Computed values

| Compound | Symmetry | System | Method | Remark | Result |
|---|---|---|---|---|---|
| GeBi2Te4 | - | sheet, -0.5% biaxial strain in its plane | DFT (PBEsol) | - | energy relative to the unstrained structure 0.518 meV atom⁻¹; mean in-plane 2D stress (positive = tensile) -0.555 N/m |
| purple plague (AuAl2) | Fm-3m | [111] axis strained uniaxially by -1% | PET-OMAD-S (machine-learned potential) | - | energy relative to the unstrained structure 0.761 meV atom⁻¹; uniaxial stress (+ tensile, − compressive) -1.328 GPa |
| 2H-zinc sulfide | - | ε_biax = -1% in the (0001) plane | Stillinger-Weber (force field) | - | energy relative to the unstrained structure 1.373 meV atom⁻¹; average in-plane stress (tensile positive) -1.201 GPa |
| HfZrMo4 | F-43m | -1% uniaxial strain along [001] | CHGNet 0.3.0 (machine-learned potential) | - | energy relative to the unstrained structure 0.191 meV atom⁻¹; uniaxial stress (+ tensile, − compressive) -0.289 GPa |
| Hg2STe | P-4m2 | +1% biaxial strain in the (001) plane | Stillinger-Weber (force field) | - | energy relative to the unstrained structure 0.905 meV atom⁻¹; average in-plane stress (tensile positive) 0.505 GPa |
| wurtzite aluminum antimonide | - | ε_biax = +0.75% in the (0001) plane | MACE-MPA-0+D3(BJ) (machine-learned potential) | - | energy relative to the unstrained structure 1.142 meV atom⁻¹; average in-plane stress (tensile positive) 0.835 GPa |
| manganese disulfide (MnS2) | Pnnm | +1.5% strain along the [100] axis, no transverse cell relaxation | SevenNet-l3i5 (machine-learned potential) | - | energy relative to the unstrained structure 2.132 meV atom⁻¹; uniaxial stress (+ tensile, − compressive) 3.154 GPa |
| NdMn2Si2 | I4/mmm | [110] axis strained uniaxially by +2.25% | MACE-MPA-0 (machine-learned potential) | - | energy relative to the unstrained structure 4.177 meV atom⁻¹; uniaxial stress (+ tensile, − compressive) 3.501 GPa |
| NbW4MoC6 | P-6m2 | -3% (0001) biaxial strain, out-of-plane dimension fixed | PET-MAD-S 1.6 (machine-learned potential) | - | energy relative to the unstrained structure 43.78 meV atom⁻¹; average in-plane stress (tensile positive) -22.79 GPa |
| magnesium metastannate (MgSnO3) | R32 | [11-20] axis strained uniaxially by -2.4% | DFT (PBEsol) | - | energy relative to the unstrained structure 4.365 meV atom⁻¹; uniaxial stress (+ tensile, − compressive) -4.868 GPa |
| Bi2RuFeO6 | R3 | [0001] axis strained uniaxially by +3% | SevenNet-l3i5 (machine-learned potential) | - | energy relative to the unstrained structure 2.241 meV atom⁻¹; uniaxial stress (+ tensile, − compressive) 1.891 GPa |
| LaScTa2O8 | Cm | +2% strain along the [100] axis, no transverse cell relaxation | DFT (PBEsol) | - | energy relative to the unstrained structure 1.582 meV atom⁻¹; uniaxial stress (+ tensile, − compressive) 2.311 GPa |
| LaAlSi | I4_1md | +2% (001) biaxial strain, out-of-plane dimension fixed | DFT (PBE) | - | energy relative to the unstrained structure 9.104 meV atom⁻¹; average in-plane stress (tensile positive) 3.100 GPa |
| MgCdSn2O6 | R3 | [0001] axis strained uniaxially by +1.5% | PET-OMAD-S+D3(BJ) (machine-learned potential) | - | energy relative to the unstrained structure 1.258 meV atom⁻¹; uniaxial stress (+ tensile, − compressive) 2.210 GPa |
| wurtzite cadmium selenide | P6_3mc | ε_biax = -0.8% in the (11-20) plane | bond-order (force field) | - | energy relative to the unstrained structure 0.798 meV atom⁻¹; average in-plane stress (tensile positive) -0.655 GPa |
| HfZrNbN3 | P3m1 | +4.5% uniaxial strain along [0001] | DFT (PBEsol) | doubtful | energy relative to the unstrained structure 22.88 meV atom⁻¹ |